Calculated properties

Formula & Space group & Case & Method & Remark & Result & expt. \\
\hline
Mn$_3$MoN$_4$ & I$\bar{4}$2m & - & DFT (r2SCAN) & - & magnetic moment 0.00 μ_B/atom & - \\
NbB2 & P-3m1 & (0001) surface & DFT (r2SCAN) & - & work function φ 6.44 eV & NbB2 (P6/mmm): work function = 4.07 eV (298 K) \\
PdF$_2$ & Pbcn & - & hybrid DFT (HSE06) & - & maximum local magnetic moment 1.44 Bohr magnetons; magnetic polarization J 0.00 T; energetic preference for ferromagnetism over the lowest-lying alternative ordering -71 meV per magnetic atom & - \\
tetragonal Cu$_3$AsS$_4$ & - & - & DFT (r2SCAN) & - & mass per unit volume 4.51 g cm⁻³; E$_{compound}$ − E$_{competing}$ phases 22 meV per atom; cohesive energy 3.58 eV/atom & density = 4.4 g/cm³ (luzonite) \\
SrW$_2$O$_6$ & C2/m & - & r²SCAN+U & - & E$_{form}$ -2.47 eV/atom & - \\
Zr2Mo3C5 & P-6m2 & (10-13) surface & DFT (LDA) & - & E$_{surf}$ 3.08 J/m2 & - \\
AgAlSiO4 & R3c & - & hybrid DFT (HSE06) & - & average volume per atom 18.2 Å3/atom & - \\
MnFe$_2$Sn$_3$ & Cmmm & - & DFT (r2SCAN) & - & maximum local magnetic moment 3.24 Bohr magnetons; magnetic polarization J 0.78 T; unsigned degree of spin polarisation at E$_F$ 14 %; energetic preference for ferromagnetism over the lowest-lying alternative ordering 9 meV per magnetic atom & - \\
Ca$_3$CdZnAs$_2$S$_2$ & R3m & - & DD-RSH-CAM with spin-orbit coupling & - & calculated excess of the smallest direct bandgap over the fundamental bandgap at the DD-RSH-CAM level 0.23 eV & - \\
LiCuSnTe$_2$ & Pnma & - & r²SCAN+rVV10 & - & average volume per atom 24.7 Å3/atom & - \\
CdZn$_2$BeTe$_4$ & I$\bar{4}$2m & - & G0W0 with spin-orbit coupling & - & calculated band gap 2.58 eV & - \\
AsTe$_2$ & C2 & - & r²SCAN+rVV10 & - & E$_{form}$ 0.04 eV/atom & - \\
LiV$_2$Mo$_2$O$_8$(AsO$_4$) & P2$_1$/c & - & hybrid DFT (HSE06) & - & calculated minimum direct energy gap 2.54 eV; calculated E$_g$^SOC 2.54 eV & - \\
LiScAg$_2$ & Fm$\bar{3}$m & (331) surface plane & DFT (r2SCAN) & perhaps lowered by a distortion & E$_{surf}$ 0.99 J/m2 & - \\
Fe$_4$CoAs$_4$ & I4/m & - & DFT (r2SCAN) & - & E$_{form}$ -0.05 eV/atom & - \\
LaSb$_3$Se$_6$ & P2$_1$/m & - & r²SCAN+rVV10 & - & average volume per atom 28.8 Å3/atom & - \\